DFT results

compound & space group & functional & plasma energy (carriers by spin, majority) [eV] & states at Fermi level (carriers by spin, majority) [per eV per atom] & electron phonon coupling lambda (carriers by spin, majority) & transport electron phonon coupling (carriers by spin, majority) & plasma energy (carriers by spin, minority) [eV] & states at Fermi level (carriers by spin, minority) [per eV per atom] \\
\hline
Ba2ZnOsO6 & Fm-3m & DFT-PBEsol & 1.6 & 0.48 & 0.55 & 0.58 & 0.10 & 0.005 \\